1. α-cristobalite SiO2(101) at a single-silanol coverage of 4.9 groups/nm², etch step (*O)3Si(OCH3) + HF(g) → (*O)2SiF(OCH3) + *OH (HF breaking the Si-O back bond), A_cell = 1.63 nm²: RPBE//r2SCAN+rVV10 (remark: r2SCAN+rVV10 missed its lab check on barriers) reaction barrier measured from the adsorbed initial state 1.66 eV, E_TS (relative to separated reactants) 1.22 eV, reverse barrier height 0.32 eV
2. otherwise hydrogen-terminated Si(001) 2x1 surface, reaction H2O(g) → OH* + H* (dissociative adsorption) at the two atoms of one dimer (bare Si and bare Si), in-plane supercell area 2.36 nm²: HSE06-D3(BJ)//r2SCAN+rVV10 with a ωB97M-V cluster correction (remark: r2SCAN+rVV10 missed its lab check on barriers) activation energy with respect to the adsorbed reactant 0.38 eV, TS energy vs. separated reactants -0.44 eV, activation energy of the reverse reaction 2.39 eV